| crystal | symmetry | case | method | remark | result |
|---|---|---|---|---|---|
| YAlCO | P63mc | (11-20) surface, 6.9 Å film | GW (G0W0@r2SCAN) | - | calculated band gap 2.84 eV |
| Co3Mn | I4/mmm | - | GGA-PBEsol | doubtful | lowest optical phonon frequency at Γ (imaginary shown as negative) 180.9 1/cm |
| MnTe4Ti | P-3m1 | point defect V_Mn^0, 24-atom cell, chemical potentials of the pure elements | DFT-LDA | doubtful: it includes the strain energy of another functional's geometry | energy of formation 1.25 eV |
| W6Ag | C2/m | - | r2SCAN meta-GGA | - | atomic volume 16.1 Å³ per atom |
| Fr2MgS2 | Ibam | point defect Sb_S, on 1 of 12 sublattice sites | GGA-PBEsol | - | total spin magnetic moment of the cell 1 μB; maximum local spin moment 0.385 μB |
| Cr3Nb2Si | P6_3/mmc | - | r2SCAN meta-GGA | - | unit-cell parameter a 4.831 angstrom; unit cell dimension c 8.123 angstrom |
| BaCoSi2 | - | (100) thin film, thickness ≈ 10 Å, indices referred to the ordered cell | r2SCAN meta-GGA | - | near-Fermi-level density of states (DOS, window half-width ≈ 0.2 eV) 0.707 states/eV per atom |
| NiSi8Ti5Zr2 | Pm | point defect O_i^0, 32-atom cell, chemical potentials of the pure elements | HSE06 hybrid DFT | doubtful: it includes the strain energy of another functional's geometry | energy of formation -1.99 eV |
| Al3As2InN2 | P3m1 | (11-20)-oriented surface, 5.5 Å thick | r2SCAN meta-GGA | - | electron affinity χ 4.42 eV |
| GdMnSi | P4/nmm | - | BEEF-vdW | - | near-Fermi-level density of states (DOS, window half-width ≈ 0.4 eV) 0.776 states/eV per atom; degree of spin polarisation around E_F -17.05 %; maximum local spin moment 6.907 μB |
| C7GeSi6Sn2 | Cm | point defect V_Sn^0 (site 2 of 2), supercell of 32 atoms | r2SCAN+SOC | - | near-Fermi-level density of states (DOS, window half-width ≈ 0.4 eV) 0.160 states/eV per atom |
| Co4CuNi | P3m1 | - | PET-OMat-S (machine-learned potential) | - | elastic tensor component C44 66.44 GPa; ν_H 0.287 |
| Ru2Pt2NiAl5 | P4/mmm | neutral Ru vacancy, 40-atom cell, from the pure elements | r2SCAN-L | doubtful: it includes the strain energy of another functional's geometry | energy of formation 1.56 eV |
| Al2Au4LaZn | R-3m | point defect Sn_Zn, on 1 of 4 sublattice sites | r2SCAN meta-GGA | doubtful | substitution energy E_sub 1.18 eV |
| Cu4GeSe6SiTe2Zn2 | Pm | - | HSE06 hybrid DFT | - | calculated band gap 0.80 eV |
| CLiNS | Pnma | point defect Te_S, on 1 of 16 sublattice sites | r2SCAN meta-GGA | - | substitution energy E_sub 1.49 eV |
| MgCu2SnTe4 | P-42m | Cd substituting for Cu, 6.25% Cd | GGA-PBEsol | - | near-Fermi-level density of states (DOS, window half-width ≈ 0.4 eV) 0.178 states/eV per atom |
| Zr2ZnAl | - | (100) film, about 11 Å thick ({110} on the underlying tetragonal axes), with Tl for the outermost Al | vdW-DF2 | - | near-Fermi-level density of states (DOS, window half-width ≈ 0.2 eV) 0.924 states/eV per atom |
| Cd3Mg3S4Te2 | P3m1 | point defect Br_Te (next to 3 Cd and 1 Mg), on 1 of 8 sublattice sites | r2SCAN meta-GGA | - | unit-cell parameter a 4.242 angstrom; unit cell dimension c 20.98 angstrom; ⟨d_NN⟩ (dopant site, 4-fold coordination) 2.858 angstrom; volume change per atom -0.027 % |
| SbAsAg2Se4 | P2/m | - | DFT-LDA | - | calculated band gap 0.00 eV |
| N8Y5Zr3 | R-3m | point defect V_N^0 (next to 3 Y and 3 Zr), 32-atom cell, chemical potentials of the pure elements | r2SCAN meta-GGA | - | energy of formation 4.34 eV |
| akimotoite (MgSiO3) | R-3 | As substituting for Mg, 1 in 8 | r2SCAN meta-GGA | - | unit-cell parameter a 4.741 angstrom; unit cell dimension c 13.99 angstrom; ⟨d_NN⟩ (dopant site, 6-fold coordination) 2.245 angstrom; volume change per atom 3.579 % |
| LaNiSc2 | P4/mmm | point defect Mn_Ni, on 1 of 8 sublattice sites | MS-PBEl | - | near-Fermi-level density of states (DOS, window half-width ≈ 0.4 eV) 1.081 states/eV per atom |
| Cd2SSe5Zn4 | Cm | - | r2SCAN meta-GGA | - | atomic volume 24.1 Å³ per atom |
| ScInO3 | R-3 | Cl substituting for O, 16.7% Cl | r2SCAN meta-GGA | doubtful: the moment doesn't fit the electron count, so bands are partly filled on this k-mesh | total spin magnetic moment of the cell 0.664 μB; maximum local spin moment 0.267 μB |
| CrHf2N3 | Immm | - | r2SCAN+rVV10 | - | near-Fermi-level density of states (DOS, window half-width ≈ 0.2 eV) 0.245 states/eV per atom; degree of spin polarisation around E_F -10.93 %; maximum local spin moment 2.688 μB |
| C7NbZr6 | R-3m | - | GGA-PBEsol | - | unit-cell parameter a 3.277 angstrom; unit cell dimension c 56.25 angstrom |
| AlY2Zn | P4/mmm | point defect Y_Al^0, supercell of 32 atoms | r2SCAN meta-GGA | - | near-Fermi-level density of states (DOS, window half-width ≈ 0.4 eV) 0.754 states/eV per atom |
| Co2GaY2 | P4/mbm | point defect Ga_Co^0, 30-atom cell, chemical potentials of the pure elements | SevenNet-l3i5 (machine-learned potential) | - | energy of formation -0.56 eV |
| Al2C2NbZr3 | P3m1 | - | PET-OMAD-S (machine-learned potential) | - | bulk elastic modulus 123 GPa |
| Ir3U | Pm-3m | (111)-oriented surface, 4.6 Å thick | HSE06 hybrid DFT | - | vacuum work function 3.98 eV |
| ScAsTe | Pnma | (010) surface, 9.7 Å film | DFT-LDA | - | vacuum work function 4.75 eV |